Computed values

With LC-ωPBE-D3(BJ)/SMD//B3LYP-D4 with no outer waters, we obtain for the aqueous conversion of [In(C4H4O6)(OH)(H2O)4] (octahedral, singlet, ligand bound by 1 carboxyl O, protonated at alcohol O ×2) to [In(C4H4O6)(OH)(H2O)2] (octahedral, singlet, ligand bound by 1 alcohol OH and 2 carboxyl O, protonated at alcohol O and coordinated alcohol O) (balanced by liquid water; ligand, in any protonation state: L-tartrate) (remark: not checked against measurements) a ΔG⦵ at 25 °C of -14.4 kJ/mol.